At the r2SCAN+rVV10 level, P63/mmc Pt2B(0001) on Fm-3m Al(111) shows a work of separation of 3.90 J/m², a shortest interatomic distance across the interface of 2.45 angstrom and an interfacial contact potential of 1.30 eV.
At the r2SCAN+rVV10 level, tetragonal ZnSnAs₂(110)/rhombohedral TlSbTe₂(10-11) shows a work of separation of 0.492 J/m², a shortest interatomic distance across the interface of 2.62 angstrom and an interfacial dipole energy of 0.420 eV.
At the r2SCAN+rVV10 level, hexagonal VB₂(10-12)/cubic LiZn(100) shows a work of separation of 2.84 J/m², a shortest interatomic distance across the interface of 2.15 angstrom and an interfacial contact potential of 0.509 eV.
At the r2SCAN+rVV10 level, C2/c VS4(11-1) on R-3m RbTbS2(10-14) shows a work of separation of 0.331 J/m², a shortest interatomic distance across the interface of 3.06 angstrom and an interfacial dipole energy of 0.321 eV.
According to r2SCAN+rVV10, orthorhombic TiSi(110)/face-centered cubic Au(110), lattice match 4 has a work of separation of 2.57 J/m², a shortest interatomic distance across the interface of 2.40 angstrom and an interfacial contact potential of -0.986 eV.
According to r2SCAN+rVV10, orthorhombic Ba₂In₂O₅(100)/cubic AlAs(110) has a work of separation of 2.77 J/m², a shortest interatomic distance across the interface of 1.72 angstrom and an interfacial dipole energy of -0.650 eV.
According to r2SCAN+rVV10, tetragonal V₃B₂(100)/C49 ZrSi₂(021), lattice match 4 has a work of separation of 4.07 J/m², a shortest interatomic distance across the interface of 1.94 angstrom and an interfacial contact potential of -1.22 eV.
At the r2SCAN+rVV10 level, cubic AcH₂(111)/α-Th(111) shows a work of separation of 1.35 J/m², a shortest interatomic distance across the interface of 2.48 angstrom and an interfacial contact potential of -1.22 eV.
At the r2SCAN+rVV10 level, body-centered cubic Na(110)/CsCl-type TiRe(100), lattice match 2 shows a work of separation of 1.72 J/m², a shortest interatomic distance across the interface of 3.10 angstrom and an interfacial contact potential of -1.74 eV.
According to r2SCAN+rVV10, P6422 TaSi2(10-10) on F-43m AlAs(110) (remark: this method failed a lab check: work of separation) has a work of separation of 1.70 J/m².
At the r2SCAN+rVV10 level, tetragonal WB(001)/trigonal Ti₃O(10-10) shows a work of separation of 4.15 J/m², a shortest interatomic distance across the interface of 2.22 angstrom and an interfacial contact potential of 1.49 eV.
According to r2SCAN+rVV10, tetragonal BaTiO₃(110)/cubic Ge(110), lattice match 2 has a work of separation of 1.22 J/m², a shortest interatomic distance across the interface of 1.89 angstrom and an interfacial dipole energy of -1.26 eV.
According to r2SCAN+rVV10, P-4m2 AlGaAs2(100) [zincblende (110)] on Fm-3m TmN(100) has a work of separation of 0.865 J/m², a shortest interatomic distance across the interface of 1.94 angstrom and an interfacial dipole energy of 2.08 eV.
At the r2SCAN+rVV10 level, tetragonal CuInSe₂(101)/tetragonal Sr₄P₂O(110) shows a work of separation of 0.936 J/m², a shortest interatomic distance across the interface of 2.19 angstrom and an interfacial dipole energy of 2.25 eV.
At the r2SCAN+rVV10 level, cubic Mo₃Si(100)/hexagonal Mg(0001), lattice match 2 shows a work of separation of 2.30 J/m², a shortest interatomic distance across the interface of 2.64 angstrom and an interfacial contact potential of 0.868 eV.
According to r2SCAN+rVV10, Fm-3m HfN(100) on I4/m Ti4O5(001) has a work of separation of 1.81 J/m², a shortest interatomic distance across the interface of 2.14 angstrom and an interfacial contact potential of 0.141 eV.
According to r2SCAN+rVV10, orthorhombic TiSi(001)/cubic V₃Ge(110) has a work of separation of 4.13 J/m², a shortest interatomic distance across the interface of 2.33 angstrom and an interfacial contact potential of 0.205 eV.
At the r2SCAN+rVV10 level, cubic YZn(111)/orthorhombic ScAlO₃(110), lattice match 3 (remark: this method failed a lab check: work of separation) shows a work of separation of 2.01 J/m².
At the r2SCAN+rVV10 level, tetragonal Sn(101)/tetragonal Ti₅Si₄(100) shows a work of separation of 2.28 J/m², a shortest interatomic distance across the interface of 2.69 angstrom and an interfacial contact potential of 0.211 eV.
At the r2SCAN+rVV10 level, cubic SrN₂O₆(111)/hexagonal SrIn₂P₂(0001) shows a work of separation of 0.616 J/m², a shortest interatomic distance across the interface of 2.33 angstrom and an interfacial dipole energy of 0.378 eV.
According to r2SCAN+rVV10, bct In(101)/hexagonal FeSn(0001) has a work of separation of 2.12 J/m², a shortest interatomic distance across the interface of 2.74 angstrom and an interfacial contact potential of -0.813 eV.
At the r2SCAN+rVV10 level, orthorhombic LiC(101)/tetragonal CuInSe₂(110) shows a work of separation of 0.422 J/m², a shortest interatomic distance across the interface of 1.91 angstrom and an interfacial dipole energy of -1.88 eV.
At the r2SCAN+rVV10 level, hexagonal Si₃N₄(0001)/cubic Ar(111) shows a work of separation of 0.153 J/m², a shortest interatomic distance across the interface of 3.51 angstrom and an interfacial dipole energy of 0.130 eV.
According to r2SCAN+rVV10, ζ-Fe2N-type W₂C(010)/cubic antiperovskite Ca₃PN(110) (remark: this method failed a lab check: work of separation) has a work of separation of 2.58 J/m².
At the r2SCAN+rVV10 level, cubic ScPtSb(110)/cubic Xe(110) shows a work of separation of 0.227 J/m², a shortest interatomic distance across the interface of 3.27 angstrom and an interfacial dipole energy of 1.07 eV.
According to r2SCAN+rVV10, defect chalcopyrite ZnIn₂Te₄(100)/tetragonal Cs₂HgO₂(001) has a work of separation of 0.225 J/m², a shortest interatomic distance across the interface of 2.50 angstrom and an interfacial dipole energy of 1.88 eV.
According to r2SCAN+rVV10, Pm-3m LiTl(111) on R-3m Bi2Te2S(0001), fit 2 (remark: this method failed a lab check: work of separation) has a work of separation of 0.548 J/m².
According to r2SCAN+rVV10, Pmc21 ScAlN2(110) [wurtzite (10-10)] on P21/m TiS3(001) has a work of separation of 0.608 J/m², a shortest interatomic distance across the interface of 2.69 angstrom and an interfacial dipole energy of -0.513 eV.
According to r2SCAN+rVV10, Pmc21 InGaN2(110) [wurtzite (10-10)] on P42/mmc PtS(101) has a work of separation of 1.57 J/m², a shortest interatomic distance across the interface of 1.71 angstrom and an interfacial dipole energy of -0.826 eV.
At the r2SCAN+rVV10 level, the Ir(111)–BeO(10−10) (wurtzite type) interface (remark: this method failed a lab check: a work of adhesion's change between two substrates) shows a work of separation of 0.670 J/m², an effective work of adhesion min(W_sep, 2γ_metal) of 0.670 J/m² and a contact angle θ of 140 degrees.
At the r2SCAN+rVV10 level, tetragonal BaHfN₂(001)/hexagonal MoSe₂(0001) shows a work of separation of 0.539 J/m², a shortest interatomic distance across the interface of 3.46 angstrom and an interfacial dipole energy of -2.10 eV.
At the r2SCAN+rVV10 level, the Cr(110)–Ti-terminated Ti₂AlC(0001) (211 MAX type) interface shows a work of separation of 4.32 J/m² and an equilibrium interfacial distance d_0 of 2.42 angstrom.